At the PBEsol level, Ga3Al2N3As2 in R3m, no. 160 shows a DOS within ~0.4 eV of EF of 0.156 states/eV per atom.
At the HLE17 level, BeAg2SiTe4 in I-4, no. 82 shows a threshold energy for strong absorption (10 per micrometer) of 1.994 eV, a R at 589 nm of 34.45 %, an index of refraction at 589 nm of 3.596, a 589 nm extinction coefficient of 0.904, an index of refraction at 193 nm of 1.798 and a 193 nm extinction coefficient of 2.063.
At the PET-OMAD-S (machine-learned potential) level, the (11-20) surface of MgCu2In in P63/mmc (10.9 Å film) shows a surface energy γ of 1.11 J m⁻².
According to rev-vdW-DF2, an ultrathin sheet of ordered In0.5Ga0.5Te in P3m1, no. 156 (1-layer slab) has a calculated lowest direct band-gap energy E_dir of 1.234 eV.
At the r2SCAN-L level, Nb on the Sn site in Ti3Sn in Pm-3m, no. 221 (1 out of 8) shows a DOS within ~0.4 eV of EF of 1.355 states/eV per atom.
According to r2SCAN, a (10-10) thin film of Y2RhGa3 (slab thickness of about 14 Å, indexed in the ordered cell, Ga atoms nearest the surface replaced with In) has a DOS within ~0.2 eV of EF of 0.403 states/eV per atom.
According to PBEsol+DMFT, the (001) face of Pt5Ni4 in C2/m, no. 12 (15.1 Å slab) has a largest persistent d-electron local moment in the paramagnet of 0.593 μ_B, a maximum equal-time d-shell moment of 1.070 μ_B and a ratio of the quasiparticle effective mass to the band mass of 1.743.
According to PET-OMat-S (machine-learned potential), the neutral Zn vacancy in MgAg5Zn2 in I4/mcm, no. 140 (relative to the pure elements, supercell of 32 atoms) has an E_f of 0.43 eV.
According to HSE12s, WMo2S5Te in Cm, no. 8 has an electron effective mass m* of 0.60 mₑ.
According to vdW-DF-cx, Ca3Ag2Zn2P4 in P-3m1 has a DOS within ~0.4 eV of EF of 0.100 states/eV per atom.
At the PBEsol level, the (001) face of Sn3Se4 in C2/m, no. 12 (18.6 Å slab) shows a calculated Eg of 0.00 eV.
At the PBEsol level, the (110) face of NbPdGa in I4mm, no. 107 (12.3 Å slab) shows a DOS within ~0.2 eV of EF of 0.575 states/eV per atom.
According to HSE06, the (100) face of Ag2HgSiSe4 in I-42m, no. 121 (5.8 Å slab) has a calculated Eg of 1.94 eV.
At the SOGGA level, the (100) face of BaMnRhP2 in I-4m2, no. 119 (3.9 Å slab) shows a net magnetization of 0.65 μB/atom.
According to HSE06, the (11-20) face of CdZn2S2Se in R3m, no. 160 (3.9 Å slab) has an EA of 3.15 eV.
At the PBEsol level, NiCu2Zn3 in P-3m1, no. 164 (remark: without LO-TO splitting) shows a highest phonon wavenumber at q = 0 (without LO–TO splitting) of 229 cm⁻¹.
According to N12, Nb on the Hf site (4-fold site) in ordered Hf0.5Zr0.5S1.5Te0.5 in P2/m, no. 10 (1 out of 4) has a calculated energy gap between occupied and unoccupied states of 0.000 eV.
According to r2SCAN+SOC, a neutral La interstitial in La2Zn5Sn in P21/m (32-atom cell) has a DOS within ~0.4 eV of EF of 0.418 states/eV per atom.
According to optPBE-vdW, an ultrathin sheet of ZrTi2SnSe8 in P2/m, no. 10 (1-layer slab) (remark: doubtful) has an electron work function of 5.78 eV.
According to optB88-vdW, a neutral Au vacancy in Nb3Au in Pm-3n (32-atom cell, Au-rich) (remark: doubtful: it includes the strain energy of another functional's geometry) has an E_f of 3.16 eV.
According to r2SCAN, the (001) face of TaW2Mo8 in C2/m, no. 12 (17.8 Å slab) has an electron work function of 4.00 eV.
At the r2SCAN+D4 level, BaSrAu4 in P6/mmm shows a DOS within ~0.4 eV of EF of 0.332 states/eV per atom.
According to B1WC, Sr2LaFeO6 in Fm-3m (remark: not the ground state) has a maximum local spin moment of 2.695 μ_B.
According to HSE06, K substituting for Bi in rhombohedral Bi in R-3m (1 in 32) has a substitution energy E_sub of 0.38 eV.
According to r2SCAN, a neutral Mg vacancy (3-fold site) in Mg2Zn3S4Te in Cm (30-atom cell) has a calculated max. energy gap near EF of 1.361 eV and a calculated energy gap between occupied and unoccupied states of 0.000 eV.
According to HISS, the (100) face of magnesium titanium trioxide in P-1, no. 2 (5.0 Å slab) has an EA of 1.45 eV.
At the N12 level, the neutral N vacancy (site 3 of 3) in Ga6N3P2As in Pm, no. 6 (relative to the pure elements, supercell of 24 atoms) (remark: doubtful: it includes the strain energy of another functional's geometry) shows an E_f of 1.77 eV.
According to PBEsol, the (010) surface of Ge5Si3C2 in Imm2 (7.3 Å film) has an electron work function of 4.69 eV.
At the PBEsol level, I on the Se site in a sheet of ordered GaSe0.5S0.5 (1 out of 8) shows a substitution energy E_sub of 1.58 eV.
According to HISS, V6AlGe in Pm-3 has a DOS within ~0.4 eV of EF of 0.699 states/eV per atom, a spin polarisation of the electronic states near the Fermi level of -52.20 % and a maximum local spin moment of 0.389 μ_B.
According to r2SCAN, Hf on the Y site (10-fold site) in Y2NiGe6 in Pm, no. 6 (1 out of 8) has a substitution energy E_sub of 1.19 eV.
According to PBEsol, Ba3SbO6 in R-3, no. 148 has a DOS within ~0.4 eV of EF of 0.800 states/eV per atom.